Simulation summary

At the r2SCAN level, Zr diffusion along the Σ11 (113)[1-10] symmetric tilt grain boundary in fcc Al (remark: this method missed its lab check) shows an energy difference between substitutional Zr and the most stable state of Zr there of 0.00 eV and a relative energy of the substitutional Zr–vacancy pair on Al sites, referenced to the most stable Zr state there of 0.62 eV.